{"compound": "Pt2LaMg2", "space_group": "P4/mmm", "system": "neutral vacancy on the Mg sublattice, 30-atom cell", "method": "PBEsol", "density of states within about 0.4 eV of the Fermi level [states/eV per atom]": 0.517}
{"compound": "titanium aluminum carbide 312", "space_group": "P63/mmc", "system": "P-for-C substitution, 1 in 16", "method": "PBEsol", "density of states within about 0.4 eV of the Fermi level [states/eV per atom]": 0.335}
{"compound": "CdHgTe2", "space_group": "I-42d", "system": "Pb substituting for Cd, 1 in 8", "method": "PBEsol0", "net spin moment of the cell [μB]": 0.000, "largest spin moment on one atom [μB]": 0.000}
{"compound": "Ga2InN3", "space_group": "Pmn21", "system": "Pb-for-In substitution, 1 in 4", "method": "PBEsol", "substitution energy [eV]": 2.15}